the gas-phase dissociation GeF4(PMe3)⁺ (in loosely held pieces) → GeF3(PMe3) + F⁺ was studied in ωB97M-V//ωB97X-D3(BJ) (remark: not checked against measurements), where its dissociation energy at 0 K equals 14.12 eV. Within RPBE, SiH2 adsorbed on bare NiSi(010), in the setting Pnma, whose b is the shortest axis (coverage 0.89 per nm², reacted: split into SiH (on Ni and Si) and H (on Ni), 1 Si-H bond opened) (remark: not checked against measurements; the thin slab distorts; the surface is metastable, as it has a lower form; other products may be lower) is found to have a reactive adsorption energy from the gas (negative if exothermic) of -3.48 eV. Within r2SCAN ΔSCF on r2SCAN+rVV10 geometries, a Ti atom (bonded to 4 Cl, and to O of the surface) of intact adsorbed TiCl4 on amorphous HfO2 with 6.7 OH per nm² (coverage 0.84 per nm²) (remark: its lab check passed, but had no case like this; one small patch, and a learned potential made the glass; its calibration, in a metal, may not carry over; a bond of the surface opens; less sure for a transition metal in a compound) is found to have a core-level Ti 2p3/2 binding energy (from the vacuum level of the adsorbate-free surface, calibrated to one measured line) of 462.04 eV. Within PBEsol (partly with r2SCAN force constants) + T-matrix and Boltzmann transport, chromium incorporated on the silicon sublattice in 3C-SiC (space group F-43m) (q = +2, defect density 1×10²⁰ cm⁻³, without phonon-carrier scattering) (remark: the same calculation in r2SCAN missed its lab check on dopants that give free carriers; the defect's scattering is probably a little low; from a small supercell, whose images affect the defect strongly) is found to have a mean phonon-defect scattering rate from the force-constant change alone (2 THz) of 0.16 ns⁻¹, a mean phonon-defect scattering rate from the force-constant change alone (3 THz) of 0.84 ns⁻¹, a mean phonon-defect scattering rate from the force-constant change alone (4 THz) of 2.7 ns⁻¹, a mean phonon-defect scattering rate from the force-constant change alone (6 THz) of 12 ns⁻¹, a mean phonon-defect scattering rate from the force-constant change alone (8 THz) of 34 ns⁻¹ and a mean phonon-defect scattering rate from the force-constant change alone (12 THz) of 71 ns⁻¹. Within DFT-PBEsol, O interstitial at the 60° 1/2⟨110⟩ dislocation in cubic Ir (space group Fm-3m) (b = 1/2⟨110⟩, line direction ⟨110⟩, slip plane (111), defect spacing of 8.1 Å along the line) is found to have a distance from O to its nearest atom (in the bulk) of 1.93 Å and a Löwdin charge of O (in the bulk) of -0.57 e. Within ωB97M-V//ωB97X-D3(BJ), gaseous SOF4 (name: thionyl tetrafluoride) (remark: not checked against measurements) is found to have a vertical ionization energy of 13.27 eV, an adiabatic ionization energy of 12.16 eV and an anion vertical detachment energy of 4.49 eV. Within r2SCAN with a full core hole, an O atom (of a hydroxyl; neighbours Zn at 2.08 Å (which has 4 O), In at 2.22 Å (6 O), In at 2.25 Å (6 O); H at 0.971 Å; 0.97 Å from the defect) at interstitial H (charge +1; as a hydroxyl; nearest metals In at 2.7 Å, Zn at 2.8 Å, In at 2.8 Å, In at 3.1 Å and In at 3.1 Å) in amorphous InGaZnO4 quenched at 270 K/ps (broadening of 1 eV, energy axis shifted so the ZnO peak matches experiment) (remark: such values missed their lab check; a learned potential made the glass; includes a lasting rearrangement of the glass) is found to have an onset of the O K-edge absorption (where the cross-section reaches 0.25 Mb) of 533.69 eV, a centroid of the O K-edge absorption (over 528 to 548 eV) of 539.22 eV, a peak energy of the O K-edge absorption (1st of 3 peaks) of 535.8 eV, a peak energy of the O K-edge absorption (2nd of 3 peaks) of 538.6 eV and a peak energy of the O K-edge absorption (3rd of 3 peaks) of 546.2 eV. Within r2SCAN + Boltzmann transport with a constant mean free path, hexagonal LaGa2 (space group P6/mmm) (DFT-r2SCAN optimised crystal structure) (remark: this method missed its lab check; the lattice has imaginary phonons at 295 K in one or more functionals; the bands' parts of the mean Hall coefficient nearly cancel, so unequal scattering could change even its sign) is found to have an apparent carrier density from the size of the mean Hall coefficient at 295 K of 16.2 ×10²² cm⁻³ and a Hall mobility at 295 K per nm of mean free path of 0.207 cm²/(V s). Within PBE0-D3(BJ)//ωB97X-D3(BJ), the electron-induced dipolar dissociation of gaseous RuFCl into F⁻ and RuCl⁺ (remark: not checked against measurements) is found to have a thermochemical threshold energy at 0 K of 9.74 eV. Within rev-vdW-DF2, Ti(CH3CH(CH3)O)3 adsorbed on Si-terminated C49-TiSi2(021) (axes a < c < b) (remark: this method missed its lab check) is found to have a formation energy (against Ti(s), CH4(g), H2O(g) and H2(g)) of 1.20 eV. A surface Ru atom (bonded to 6 Al and 4 Ru, and to S and O of the adsorbate; 0.1 Å above the adsorbate-free surface's top heavy atom) beside reacted SOCl2 (split into OS (on Al and Ru) and 2 × Cl (on Al and Ru)) on pristine RuAl(110) (surface coverage 1.00 nm⁻²) was studied in r2SCAN+rVV10 (remark: other products may be lower), where its shortest bond length Ru-Al equals 2.52 Å, its longest bond length Ru-Al equals 2.71 Å, its shortest bond length Ru-Ru equals 2.99 Å, its longest bond length Ru-Ru equals 3.01 Å, its bond length Ru-S (to the adsorbate) equals 2.26 Å and its bond length Ru-O (to the adsorbate) equals 2.32 Å. Within scalar-relativistic CCSD(T), a pair of neutral Ge and Sn atoms in vacuum (lowest-energy spin-unrestricted solution found) (remark: unlike r2SCAN's) is found to have a net number of unpaired spins (2 Å apart) of 0.00. InGaZnO4 in the R3m structure with 11.1% Ge occupancy of the Ga positions (dopant density 1.4×10²¹ cm⁻³) (Ga/Zn layer-ordered crystal, periodic neutral dopants, pristine r2SCAN cell, no SOC) was studied in LAK on r2SCAN geometries (remark: not checked against measurements), where its dopant scattering potential for electrons (rms matrix element times cell volume, between states 0.73 Å⁻¹ apart and 1.51 eV from the band edge) equals 52 eV Å³. The reaction MoOF4 → MoF4* + O* at a full inhibitor layer of acetylacetone (enol) (bound by Hacac → C5H7O2* + ½ H2; 3.3 per nm²) on bare (110) face of molybdenum (surface cell area 1.54 nm²) was studied in rev-vdW-DF2//r2SCAN+rVV10 (remark: not checked against measurements; from a constrained structure, not a true saddle), where its transition-state energy (relative to the separated reactants) equals 0.46 eV and its shift of the transition-state energy by the inhibitor (inhibited less uninhibited surface, each at its best site) equals 3.93 eV. The model's 6 O atoms bonded to two Hf in the amorphous HfO2 in a stack of HfO2/SiO2 on Si(110) was studied in PBEsol on HSE06 geometries (remark: atoms' shifts narrowly missed their lab check; one small model of the interface; includes this model's interface dipole), where its mean initial-state O 1s binding-energy shift (relative to the mean line inside the amorphous SiO2 on the channel's upper face) equals -0.93 eV, its lowest initial-state O 1s binding-energy shift (relative to the mean line inside the amorphous SiO2 on the channel's upper face) equals -1.41 eV and its highest initial-state O 1s binding-energy shift (relative to the mean line inside the amorphous SiO2 on the channel's upper face) equals -0.73 eV. The reaction O-H* + BuCN → O-(BuCN·H)* (BuCN = pentanenitrile) on amorphous Al2O3 with 7.2 OH per nm² (1.11 nm² cell) was studied in rev-vdW-DF2//r2SCAN+rVV10 (remark: r2SCAN+rVV10 missed its lab check on barriers; a higher saddle may lie on the way; one patch of a glass that a learned potential made; the slab has a lower form), where its activation barrier (from the adsorbed state) equals 1.26 eV and its transition-state energy (relative to the separated reactants) equals 0.18 eV. polar orthorhombic (Pca21) HfO2 with Dy on 12.5% of the cation sites and compensating vacancies on 3.12% of the O sites (at zero stress, one Hf28Dy4O62 SQS realization, spatially uniform switching, roles of polar and spacer layers exchanged) was studied in r2SCAN+rVV10, where its mean travel of the anions relative to the cations equals 0.483 Å and its effective charge of an anion over its travel equals -1.96 e. Within DD-PBE0 on HSE06 geometries, Cu on Si's site in α-quartz SiO2 (space group P3221) (charge +1, spin 2, about C2 symmetry, nucleus: Cu with 4 O at 1.74 to 1.99 Å, part of the defect and with the most spin) (remark: a lower, rearranged state exists) is found to have a net spin on the atom (in its Voronoi cell) of 0.982 electrons. Within RPBE, Σ3 [1-10] tilt ATGB in fcc Rh with (44-5) and (-2-27) terminating planes (remark: the same calculation in r2SCAN missed its lab check) is found to have a grain boundary energy of 1.130 J/m². Within r2SCAN+rVV10, one Xe atom in sp²-bonded amorphous phase of BN (transition structure at the limiting constriction of one cell, 7 B/7 N ring, centered 1.55 Å from the closest atom of the pristine network, d_min(Xe–B) = 2.44 Å) (remark: the glass is a bond-switching model; bonds of the glass change) is found to have a harmonic wavenumber of the guest with the glass held still (highest mode) of 220 cm-1 and a harmonic wavenumber of the guest with the glass held still (2nd highest mode) of 150 cm-1. An O atom (bonded to 3 In at 2.04 to 2.07 Å) in In2O3 (amorphous) (quenched sample no. 3, free of defects) was studied in LAK on r2SCAN geometries (remark: such values missed their lab check; a learned potential made the glass), where its quadrupole coupling C_Q of ¹⁷O equals 4.21 MHz. Within rev-vdW-DF2//r2SCAN+rVV10, the reaction N-H* + RuCpEt(CO)2 → N-Ru(C5H5)(CO)2* + C2H6 (RuCpEt(CO)2 = dicarbonyl(cyclopentadienyl)(ethyl)ruthenium) on AlN(0001), with NH2 on three in four of the top Al atoms and NH3 on the rest (1.00 nm² cell) (remark: r2SCAN+rVV10 missed its lab check on barriers; a lower path may exist; the polar slab has an unscreened field) is found to have an activation barrier (from the adsorbed state) of 2.80 eV and a transition-state energy (relative to the separated reactants) of 2.27 eV. The initial uptake of TiCl4 with no inhibitor on Cu2O(100) with 5.6 bridging OH per nm² (a model of copper's native oxide) versus amorphous TiO2 with 4.1 OH per nm² (precursor at 10 Pa) was studied in transition-state theory on r2SCAN+rVV10 (no better than guessing on published processes) (remark: this method missed its lab check on sticking probabilities; first steps on ideal surfaces, not a film's selectivity; one patch of a glass that a learned potential made; this approach missed its lab check on selectivity; uptake on TiO2 may be too high), where its log10 of the uptake rate on oxidised Cu over that on TiO2 (150 °C) equals 0.0, its log10 of the uptake rate on oxidised Cu over that on TiO2 (250 °C) equals 0.0 and its log10 of the uptake rate on oxidised Cu over that on TiO2 (350 °C) equals 0.0. Within CCSD(T)//ωB97X-D3(BJ), gas-phase negative ion formation via e⁻ + NH2Cl → NH2 + Cl⁻ (remark: not checked against measurements) is found to have a thermochemical threshold energy at 0 K of -1.01 eV. Nitrogen incorporated on the oxygen sublattice in zircon-type HfSiO4 (charge +3, spin 1, about C1 symmetry, nucleus: Si with 4 O at 1.58 to 1.77 Å, 2.4 Å from the atom with the most spin) was studied in hybrid DFT (HSE06) (remark: this charge is never the stable one; a lower, rearranged state exists; the isotropic part lacks core polarization), where its isotropic ²⁹Si hyperfine coupling a equals -20.7 MHz and its axial ²⁹Si hyperfine coupling b (A∥ = a + 2b) equals -2.33 MHz. Within B2GP-PLYP-D3(BJ)//ωB97X-D3(BJ), the gas-phase ion-pair formation e⁻ + Ge(SH)3 → Ge(SH)2⁺ + SH⁻ + e⁻ (remark: not checked against measurements) is found to have a thermochemical threshold energy at 0 K of 8.06 eV. scandium-doped AlN, hexagonal BN-like polymorph with planarity enforced, 50% cation-site doping (Al24Sc24N48 SQS supercell, one configuration, coherent with wurtzite (0001) at -1% biaxial strain) was studied in HSE06 on r2SCAN+rVV10 geometries (remark: not checked against measurements), where its energy relative to the wurtzite film equals 123.9 meV per formula unit. the gas-phase reaction RuBr2 → RuBr + Br was studied in r2SCAN-D4//PBE0-D3(BJ) (remark: not checked against measurements; spin-orbit coupling is treated only roughly), where its bond dissociation enthalpy at 298 K equals 362.0 kJ/mol. Within DFT (r2SCAN), O trapped at a vacancy of Al in AuAl2 (space group Fm-3m) (O next to 3 Al, one Au atom moved from its own site to a site of Al) is found to have a vibrational energy ħω of O in the fixed host (lowest of three modes) of 30 meV, a vibrational energy ħω of O in the fixed host (middle of three modes) of 60 meV and a vibrational energy ħω of O in the fixed host (highest of three modes) of 61 meV. The reaction O-H* + Hf(NMe2)4 → O-Hf(NMe2)3* + HNMe2 (Hf(NMe2)4 = tetrakis(dimethylamido)hafnium) at a full inhibitor layer of butanethiol (bound by BuSH + OH* → C4H9S* + H2O; 4.1 per nm²), less one molecule per cell, on amorphous MoO3 with 4.1 × 10¹⁴ OH/cm² (model of Mo native oxide) (supercell area 1.46 nm², p_gas = 10 Pa) was studied in transition-state theory on optB88-vdW//r2SCAN+rVV10 (remark: not checked against measurements; an upper limit; one patch of a glass that a learned potential made; with estimated vibrations), where its Arrhenius activation energy of desorption of the gaseous product (250 °C) equals 1.14 eV, its log10 of the rate constant of desorption of the gaseous product in s⁻¹ (250 °C) equals 7.7 and its log10 of the reaction probability per collision (250 °C) equals 0.0. An O atom (neighbours Ga at 1.84 Å (which has 3 O), Ga at 1.92 Å (4 O), In at 2.26 Å (6 O); 2.2 Å from the defect) at an O vacancy (charge +1; the missing O was bonded to 1 In and 2 Ga; nearest metals Ga at 1.7 Å, In at 2.1 Å, Ga at 2.1 Å, Ga at 3.2 Å and In at 3.2 Å) in amorphous In-Ga-O with In:Ga = 3:1 was studied in HSE06 on r2SCAN geometries (remark: not checked against measurements; a learned potential made the glass; this form is never the stable one in HSE06), where its isotropic ¹⁷O hyperfine coupling equals -48.6 MHz, its principal ¹⁷O hyperfine value (smallest in size) equals -35.8 MHz, its principal ¹⁷O hyperfine value (middle in size) equals -36.3 MHz and its principal ¹⁷O hyperfine value (largest in size) equals -73.6 MHz. A Ga atom (bonded to 4 O at 1.84 to 1.89 Å) (the higher in coupling of 2 such) in amorphous Ga-Zn-O with Ga:Zn = 1:1 (quenched sample no. 2, free of defects) was studied in DFT (r2SCAN) (remark: such values missed their lab check; a learned potential made the glass), where its quadrupole coupling C_Q of ⁷¹Ga equals 12.5 MHz and its field-gradient asymmetry η equals 0.20.